[optB86b-vdW] Mg2LaInSi (I4mm): computed electronic band gap = 0.00 eV